Calculated properties

Crystal	Symmetry	System	Method	Remark	Result
wurtzite AlN	-	C substitutional on N paired with a Ga substitutional on Al, q = +1, S = 1, approximate C1 symmetry	DD-PBE0 on HSE06 geometries	-	sum of Al atomic spin populations 0.18 electrons; sum of C atomic spin populations 1.22 electrons; sum of Ga atomic spin populations 0.02 electrons; sum of N atomic spin populations 0.58 electrons
CF2 on GaN(0001) with one in four top Ga atoms left bare and the other three H-capped	-	coverage 0.95 per nm², reacted: CHF2 (with H from the surface, on Ga)	r²SCAN+rVV10	not checked against measurements; the slab has an unscreened polarization field; other products may be lower	energy change on reactive adsorption of the gas-phase molecule (negative if exothermic) -2.86 eV
α-Al2O3(0001) slab with a fluorinated surface holding 10.2 F per nm²	-	reaction Al* + 3 F* + 2 N2H4(g) → Al vacancy + AlF3(N2H4)2(g) at a top Al atom (originally bonded to 3 F and 3 O), 1.37 nm² cell of a rebuilt version of the surface	ωB97M-V//r²SCAN+rVV10	not checked against measurements; the surface has many rebuilt forms, and lower ones may exist	net reaction energy per atom removed 1.81 eV
monoclinic HfO2(-111) fluorinated to 18.3 F atoms/nm²	-	C atom (bonded to 3 H and N; C-N 1.46 Å; one of 2 alike) of intact adsorbed Hf(NEtMe)4, surface coverage 0.76 nm⁻²	HSE06 ΔSCF on r²SCAN+rVV10 geometries	its lab check passed, but had no case like this; the surface is metastable, as it has a lower form; a bond of the surface opens	C 1s binding energy (referenced to the vacuum level of the adsorbate-free surface, calibrated to one measured line) 291.22 eV
pristine Ru(0001)	-	band of the symmetric stretch of H bonded to Ru and Si (mixed with the antisymmetric stretch of H bonded to Ru and Si; 2 modes per cell) at the reacting site before the step SiH3* → SiH2* + H* (earlier: SiH4 dissociates at its bond to H), A_cell = 1.0 nm²	r²SCAN+rVV10	such values missed their lab check in r2SCAN+rVV10; other bonds also changed, which the equation doesn't show	intensity-weighted centroid of the harmonic frequencies 1789 cm^-1; harmonic frequency ω of the deuterated analog (D for H) 1271 cm^-1
ZnInGaO4	R3m	vacancy on O's site, ordered model, (1 Ga + 3 Zn)-coordinated O site, neutral, 1e20 defects/cm³	r²SCAN + T-matrix and Boltzmann transport	this method missed its lab check; the real, disordered material conducts heat much less well; a lower structure may have been missed; this charge state may not be the stable one	average inverse relaxation time for phonon-defect scattering at 0.5 THz 0.031 ns⁻¹; average inverse relaxation time for phonon-defect scattering at 1 THz 0.59 ns⁻¹; average inverse relaxation time for phonon-defect scattering at 1.5 THz 4.4 ns⁻¹; average inverse relaxation time for phonon-defect scattering at 2 THz 48 ns⁻¹
amorphous oxide of In and Ga in the atomic ratio 3:1	-	In atom (neighbours O at 2.08, 2.08, 2.14, 2.18 and 2.29 Å; nearest metal In at 3.11 Å; 3.27 Å from the defect) at an O vacancy with one H 3.2 Å away (charge 0; as H on metal; the missing O was bonded to 4 In; the metals nearest to the vacant site are In at 1.9 Å, In at 2.0 Å, In at 2.4 Å, In at 3.8 Å and In at 3.8 Å)	LAK on r²SCAN geometries	a learned potential made the glass; it may ionize in a larger cell; this form is never the stable one in HSE06	s contribution to the local spin moment in the PAW sphere 0.006 electrons; p component of the local spin magnetization in the PAW sphere 0.004 electrons; local d spin magnetization in the PAW sphere 0.001 electrons
gas-phase dissociative ionization e⁻ + TeMePh → TePh + CH3⁺ + 2 e⁻	-	-	ωB97M-V//ωB97X-D3(BJ)	not checked against measurements	minimum energy thermochemically required for the reaction at 0 K 11.86 eV
wurtzite-structure AlN containing 16.7 at.% magnesium and 16.7 at.% hafnium relative to total cations	-	(0001) film under -2% biaxial strain, one quasirandom Al32Mg8Hf8N48 supercell, lowest of the unconstrained polarization-reversal paths found, 48 f.u. reversed	PBEsol	not checked against measurements	ferroelectric switching barrier 67.0 meV per formula unit
Cl on O's site in amorphous In-Ga-Zn oxide (In:Ga:Zn = 1:1:2)	-	at an O site originally bonded to In at 2.04 Å, Zn at 2.07 Å, Zn at 2.10 Å, In at 2.17 Å	r2SCAN	a learned potential made the glass; not checked against measurements; one site in one model; one of its charges may have a lower form; includes a lasting rearrangement of the glass; in a larger cell the conduction band may take its electrons	(+/-) transition level below the conduction band -0.81 eV
zircon-type HfSiO4	-	Ti substitutional on Hf paired with H at an interstitial site, charge state +1	r2SCAN	such values missed their lab check	O 1s initial-state CLS (binding-energy scale, perfect-crystal reference) of one atom at a distance of 1.3 Å from the defect centre 2.22 eV; O 1s initial-state CLS (binding-energy scale, perfect-crystal reference) of one atom at a distance of 1.8 Å from the defect centre 0.49 eV; O 1s initial-state CLS (binding-energy scale, perfect-crystal reference) of one atom at a distance of 1.9 Å from the defect centre 0.34 eV; O 1s initial-state CLS (binding-energy scale, perfect-crystal reference) of one atom at a distance of 2.2 Å from the defect centre 0.26 eV; O 1s initial-state CLS (binding-energy scale, perfect-crystal reference) of one atom at a distance of 2.5 Å from the defect centre 0.44 eV; O 1s initial-state CLS (binding-energy scale, perfect-crystal reference) of one atom at a distance of 2.8 Å from the defect centre 0.58 eV
vapor-phase ligand metathesis of RuOF4 with SiH2Cl2 giving RuH(O)F3 and SiHCl2F	-	-	transition-state theory with Eckart tunneling on ωB97M-V//ωB97X-D3(BJ)	not checked against measurements	log10 k at 100 °C (high-pressure limit, k in cm³ molecule⁻¹ s⁻¹) -22.1; log10 k at 200 °C (high-pressure limit, k in cm³ molecule⁻¹ s⁻¹) -20.5; log10 k at 300 °C (high-pressure limit, k in cm³ molecule⁻¹ s⁻¹) -19.5; log10 k at 400 °C (high-pressure limit, k in cm³ molecule⁻¹ s⁻¹) -18.8
α-PdCl2(110)	-	reaction PdH2* → Pd vacancy + PdH2(g) at a top Pd atom (originally bonded to 4 Cl), A = 1.55 nm² per surface cell	HSE06-D3(BJ)//r²SCAN+rVV10	not checked against measurements; a state may be metastable	E_des(etch product) 3.82 eV
LiF (100) surface	-	reaction Li* + F* + CH3SH(g) → Li vacancy + Li(SCH3)(g) + HF(g) at a top Li atom (originally bonded to 5 F), A = 1.18 nm² per surface cell	RPBE//r²SCAN+rVV10	r2SCAN+rVV10 missed its lab check on which materials etch	net reaction energy per atom removed 4.05 eV
bare cubic TaN(100), distorted	-	surface Ta atom (bonded to 5 N, and to C of the adsorbate; 0.5 Å below the adsorbate-free surface's top heavy atom; one of 4 alike) beside intact adsorbed MgCp2, coverage 0.65 per nm²	PBEsol ΔSCF on r²SCAN+rVV10 geometries	its lab check passed, but had no case like this; the thin slab distorts; the surface is metastable, as it has a lower form; partly dissociated, with a bond stretched by over 18%; the slab is probably too thin, so it may be 0.4 eV off; its calibration, in a metal, may not carry over	binding energy of the Ta 4f7/2 photoemission line (zero at the Fermi level, calibrated using one measured line) 23.54 eV
β-Ga2O3	-	S substitutional on O paired with a Ga vacancy, charge 0, spin 1/2, on the Ga site with 4 O at a mean 1.84 Å and the O site with 3 Ga at a mean 1.87 Å, about C1 symmetry, nucleus: Ga with 3 O at 1.83 to 1.87 Å and 1 S at 2.30 Å, 2.3 Å from the atom with the most spin	PBEsol on HSE06 geometries	a lower, rearranged state exists	nuclear quadrupole coupling constant (NQCC) of gallium-69 36.9 MHz; spin-up minus spin-down electron count in the atom's Voronoi cell 0.014 electrons
thermal ALD cycle Mo(CO)6 → purge → Si3H8 → purge for Mo5Si3 on the Si-terminated (110) surface of Mo5Si3	-	doses: 10 Pa for 2 s then 100 Pa for 10 s, with 5 s purges	a mean-field microkinetic model on optB88-vdW//rev-vdW-DF2 (worse than guessing on published processes)	this model missed its lab check; growth from the precursor alone may be false; the model has no sink for the precursor's carbon, so any that stays limits growth; no growth of Mo5Si3, with solid SiC favoured; that may be false, as this functional puts deposition too far uphill	net Mo loading per cycle at T = 100 °C 0.00 atoms/nm²; net Si loading per cycle at T = 100 °C 0.00 atoms/nm²; net Mo loading per cycle at T = 200 °C 0.0083 atoms/nm²; net Si loading per cycle at T = 200 °C 0.017 atoms/nm²
non-crystalline In–Ga–Zn oxide with [In]:[Ga]:[Zn] = 2:3:1	-	free of defects	HSE06 on r²SCAN geometries	such values missed their lab check; a learned potential made the glass	mean ¹⁷O QCC magnitude (C_Q, average of 8 quenched configurations) 4.32 MHz; minimum over 8 quenched structures of the average absolute quadrupolar coupling C_Q for ¹⁷O 4.08 MHz; average magnitude of the ¹⁷O quadrupole coupling constant C_Q, highest of 8 melt-quenched structures 4.54 MHz; 1σ variation of the mean ¹⁷O C_Q magnitude across 8 quenched samples 0.16 MHz; mean magnitude of the ⁶⁷Zn nuclear quadrupole coupling constant C_Q, averaged over 8 quenched samples 22.0 MHz; mean size of the quadrupole coupling C_Q of ⁶⁷Zn, lowest of 8 quenched samples 19.7 MHz
the aqueous reaction NH2OH + SiH(OH)3 → Si(OH)3(ONH2) + H2	-	undissociated molecules at 1 mol/L in pure water, no explicit solvent	LC-ωPBE-D3(BJ)/SMD//B3LYP-D4	checked against only a few measurements	G(products) − G(reactants) at 25 °C -68.9 kJ/mol
wurtzite ZnO	P63mc, hexagonal	In substitutional on Zn paired with an O vacancy, net magnetization 0 μB (q = +3), 1 μB (q = +2), metastable geometry for q = +3	r2SCAN	one charge is never the lowest (negative U); the pair isn't bound at some charges; one charge would lose its carrier to a band; from an extrapolated curve; such barriers missed their lab check, and real ones can be far lower	height of the crossing point above the initial-state minimum in the configuration coordinate diagram, electron capture at q = +3 0.09 eV
non-crystalline In–Ga–Zn oxide with [In]:[Ga]:[Zn] = 1:3:6	-	O atom (bonded to 2 Ga and 1 Zn; 2.84 Å from the defect) at an O vacancy holding one H (charge -1; as H on metal; the missing O was bonded to 1 Ga and 3 Zn; nearest metals Ga at 1.8 Å, Zn at 2.0 Å, Zn at 2.0 Å, Zn at 2.6 Å and In at 3.3 Å)	r2SCAN	such values missed their lab check; a learned potential made the glass; it may ionize in a larger cell; metals trap two of the electrons, and in HSE06 such forms are almost never as stable as charge +1	¹⁷O C_Q 4.27 MHz; EFG asymmetry parameter η 0.67
zinc-blende Si0.5Ge0.5	-	Cu substitutional on Si, chemically ordered alloy, total spin moment of 0 μ_B in the -1 charge state and 1 μ_B in the -2 charge state	HISS + one-dimensional multiphonon theory with HSE06 coupling	the spin is unsure; other routes probably dominate; such values missed their lab check badly, and real capture can be far faster	direct nonradiative multiphonon electron capture cross section at T = 300 K, initial charge state -1 2.6e-23 cm²
amorphous oxide of Ga and Zn in the atomic ratio 1:5	-	Zn atom (bonded to 4 O; 2.55 Å from the defect) at interstitial H (charge +1; as a hydroxyl; nearest metals Zn at 2.5 Å, Zn at 2.5 Å, Zn at 2.6 Å, Zn at 2.8 Å and Zn at 2.9 Å)	HSE06 on r²SCAN geometries	such values missed their lab check; a learned potential made the glass; includes a lasting rearrangement of the glass	electric quadrupole interaction constant C_Q(⁶⁷Zn) 26.9 MHz
organosilicate glass (SiCOH) in porous form (methyl:Si = 2:3, cell formula Si27C18O45H54)	-	reaction Si-O + H2S → Si-SH + H-O of one molecule with one Si-O bond, a single typical 1.63 Å bond between the attacked Si (bound to 3 O, 1 C) and the leaving O (bound to 2 Si, bond angle 143°)	r²SCAN+rVV10	barely checked against measurements; the glass is a bond-switching model; probably about 0.2 eV too low, to judge by coupled cluster on molecules	energy of the transition state with respect to the separated reactants (free molecule and glass) 1.98 eV; ΔE‡ relative to the molecule's lowest minimum beside the bond 2.33 eV